DFT results

We ran r²SCAN+rVV10 on tetragonal NbBaAs (space group P4/nmm) and found that its average Bader charge of Ba is 0.91 e, its average Bader charge of Nb is 0.67 e and its average Bader charge of As is -1.58 e.
When orthorhombic ZnRu4P2 (space group Pnma) is calculated with r²SCAN, the average Bader charge of Ru is -0.03 e, the average Bader charge of Zn is 0.46 e and the average Bader charge of P is -0.16 e.
We ran r²SCAN+U on cubic Mn6Bi4O19 (space group I23) and found that its average Bader charge of Bi is 2.12 e, its average Bader charge of Mn is 2.01 e and its average Bader charge of O is -1.08 e.
When orthorhombic barium magnesium fluoride (BaMgF4) (space group Cmc21) is calculated with r²SCAN, the average Bader charge of Ba is 1.74 e, the average Bader charge of Mg is 1.79 e and the average Bader charge of F is -0.88 e.
We ran r²SCAN+U on monoclinic FeMn7Ca5Sr3O24 (space group Cm) and found that its average Bader charge of Sr is 1.62 e, its average Bader charge of Ca is 1.62 e, its average Bader charge of Mn is 2.02 e, its average Bader charge of Fe is 1.98 e and its average Bader charge of O is -1.21 e.
We ran r²SCAN+rVV10 on rhombohedral PaBi3Tl3Se8 (space group R-3m) and found that its average Bader charge of Tl is 0.57 e, its average Bader charge of Bi is 1.16 e, its average Bader charge of Pa is 2.08 e and its average Bader charge of Se is -0.91 e.
When Tl2UCl5F (space group Cm) is calculated with r²SCAN+rVV10, the average Bader charge of Tl is 0.79 e, the average Bader charge of U is 2.45 e, the average Bader charge of Cl is -0.67 e and the average Bader charge of F is -0.71 e.
When Sc6P2OS3 (space group C2/m) is calculated with r²SCAN, the average Bader charge of Sc is 1.66 e, the average Bader charge of P is -1.92 e, the average Bader charge of O is -1.57 e and the average Bader charge of S is -1.51 e.
We ran r²SCAN on orthorhombic NiRaH4 (space group Cmcm) and found that its average Bader charge of Ra is 1.44 e, its average Bader charge of Ni is 0.17 e and its average Bader charge of H is -0.40 e.
We ran r²SCAN on tetragonal AlGa4Au3Ba2 (space group P-4m2) and found that its average Bader charge of Ba is 1.28 e, its average Bader charge of Au is -1.10 e, its average Bader charge of Ga is -0.01 e and its average Bader charge of Al is 0.78 e.
We ran r²SCAN on triclinic Zn7Au4Mn (space group P-1) and found that its average Bader charge of Mn is 0.61 e, its average Bader charge of Au is -0.71 e and its average Bader charge of Zn is 0.32 e.
When tetragonal Sc2SbTe (space group P4/mmm) is calculated with r²SCAN+rVV10, the average Bader charge of Sc is 1.56 e, the average Bader charge of Sb is -1.68 e and the average Bader charge of Te is -1.43 e.